First-principles data

We ran transition-state theory on optB88-vdW//r²SCAN+rVV10 on the reaction Mo(PhEt)(PhEt·H)* + H2 → Mo(PhEt·H)(H2)* + PhEt on amorphous Al2O3 with 7.2 OH per nm² after the reaction O-H* + Mo(PhEt)2 → O-Mo(PhEt)(PhEt·H)* (2.22 nm² cell, gas at 10 Pa) (remark: not checked against measurements; a lower path may exist; one patch of a glass that a learned potential made; the slab has a lower form; with estimated vibrations) and found that its log10 of the first-order rate constant for reaction of the adsorbed species, in s⁻¹, at 250 °C is -0.1. When the reaction [C2H5O]* + HfI4 → I* + [C2H5O]HfI3 at a full inhibitor layer of ethanol (bound by EtOH → C2H5O* + ½ H2; 6.7 per nm²), less one molecule per cell, on clean W(110) (1.48 nm² cell, gas at 10 Pa) is calculated with transition-state theory on rev-vdW-DF2//r²SCAN+rVV10 (remark: not checked against measurements; from a constrained structure, not a true saddle; the reference layer relaxed to a lower form; the top may be a constrained point on the way into the layer; with estimated vibrations), the log10 of the first-order rate constant for reaction of the adsorbed species, in s⁻¹, at 250 °C is -6.3. When the reaction HfCl4 → HfCl3* + Cl* at a full inhibitor layer of isopropanol (bound by iPrOH → C3H7O* + ½ H2; 3.4 per nm²) on clean Cu(111) (1.48 nm² cell, gas at 10 Pa) is calculated with transition-state theory on optB88-vdW//r²SCAN+rVV10 (remark: not checked against measurements; from a constrained structure, not a true saddle; includes a rearrangement of the surface; the inhibitors move aside, over an unknown barrier; the top may be a constrained point on the way into the layer; with estimated vibrations), the log10 of the first-order rate constant for reaction of the adsorbed species, in s⁻¹, at 250 °C is 9.1. When the reaction [C7H18NSi]* + Ru(EtCp)2 → EtCp* + [C7H18NSi]Ru(EtCp)* (Ru(EtCp)2 = bis(ethylcyclopentadienyl)ruthenium) at a full inhibitor layer of (diethylamino)trimethylsilane (bound by SiMe3(NEt2) → SiC7H18N* + ½ H2; 1.9 per nm²) on clean Ru(0001) (1.57 nm² cell, gas at 10 Pa) is calculated with transition-state theory on rev-vdW-DF2//r²SCAN+rVV10 (remark: not checked against measurements; from a constrained structure, not a true saddle; with estimated vibrations), the log10 of the first-order rate constant for reaction of the adsorbed species, in s⁻¹, at 250 °C is -34.8. When the reaction MoCl5 → MoCl4* + Cl* (opening one of the surface's Si-O bonds) on OCH3-terminated α-cristobalite SiO2(101) (4.9 OCH3/nm²) (1.63 nm² cell, gas at 10 Pa) is calculated with transition-state theory on optB88-vdW//r²SCAN+rVV10 (remark: r2SCAN+rVV10 missed its lab check on sticking probabilities; a lower path may exist; with estimated vibrations), the log10 of the first-order rate constant for reaction of the adsorbed species, in s⁻¹, at 250 °C is -16.6. When the reaction Si2H6 → SiH2(SiH3)* + H* on Ge(100)-(2×1), with one H on each dimer atom (1.28 nm² cell, gas at 10 Pa) is calculated with transition-state theory on HSE06-D3(BJ)//r²SCAN+rVV10 (remark: r2SCAN+rVV10 missed its lab check on sticking probabilities; with estimated vibrations), the log10 of the first-order rate constant for reaction of the adsorbed species, in s⁻¹, at 250 °C is -5.8. We ran transition-state theory on ωB97M-V//r²SCAN+rVV10 on the reaction N-H* + Hf(NMe2)4 → N-Hf(NMe2)3* + HNMe2 (Hf(NMe2)4 = tetrakis(dimethylamido)hafnium) at a full inhibitor layer of octylphosphonic acid (bound by OctPO3H2 + NH2* → PC8H18O3* + NH3; 4.3 per nm²), less one molecule per cell, on a-Si3N4 with 4.3 NH2/nm² and 4.3 NH/nm² (1.16 nm² cell, gas at 10 Pa) (remark: not checked against measurements; from a constrained structure, not a true saddle; its edge-sharing tetrahedra may be unusually reactive; one patch of a glass that a learned potential made; the reference layer relaxed to a lower form; the slab has a lower form; with estimated vibrations) and found that its log10 of the first-order rate constant for reaction of the adsorbed species, in s⁻¹, at 250 °C is -37.4. We ran transition-state theory on optB88-vdW//r²SCAN+rVV10 on the reaction [CH3O]* + Ru(PhEt)(Et-chd) → [CH3O]Ru(PhEt)* + Et-chd (Ru(PhEt)(Et-chd) = (1-ethyl-1,4-cyclohexadiene)(ethylbenzene)ruthenium) at a full inhibitor layer of trimethoxy(propyl)silane (bound by Si(nPr)(OMe)3 → SiC5H13O2* + CH3O*; 1.7 per nm²), less one molecule per cell, on clean TiN(100) surface (1.78 nm² cell, gas at 10 Pa) (remark: not checked against measurements; a spectator ligand has slipped on or left its metal; from a constrained structure, not a true saddle; with estimated vibrations) and found that its log10 of the first-order rate constant for reaction of the adsorbed species, in s⁻¹, at 250 °C is -13.2.